Simulation summary

Formula	Space group	Functional	Remark	DOS within ~0.4 eV of E<sub>F</sub> [states/eV per atom]	Spin polarization around the Fermi energy [%]	Maximum atom-resolved spin moment [μ_B]
Mn<sub>2</sub>VCr<sub>3</sub>W<sub>2</sub>O<sub>16</sub>	Imm2	r2SCAN-L	not the ground state	0.278	83.51	3.647